Computed values

Hg2Mg3S4Se4Zn3 [P1]; PBEsol+D3(BJ) (remark: doubtful: it includes the strain energy of another functional's geometry); energy of mixing from HgZn3S2Se2 and HgMg3S2Se2 in the Cm structure: 6.908 meV/atom